a-InGaZnO4 (6.9 OH/nm²), surface Ga atom (bonded to 3 O, and to Cl of the adsorbate; 1.2 Å below the adsorbate-free surface's top heavy atom) beside reacted SiHCl3 (split into Cl2HSi (on O) and Cl (on Ga)), surface concentration Γ = 0.86 nm⁻² by r2SCAN+rVV10 (remark: one small patch, and a learned potential made the glass; the surface is metastable, as it has a lower form; other products may be lower) -> minimum bond distance r_min(Ga–O) 1.83 Å, longest Ga–O bond length 1.91 Å, distance from surface Ga to the bonded Cl atom of the adsorbate 2.17 Å
hydroxylated β-Ga2O3(010), with 5.8 terminal OH and 5.8 bridging OH per nm², surface Ga atom (bonded to 4 O; 3.4 Å below the surface's top heavy atom; one of 4 alike) by r2SCAN+rVV10 -> minimum bond distance r_min(Ga–O) 1.82 Å, longest Ga–O bond length 1.85 Å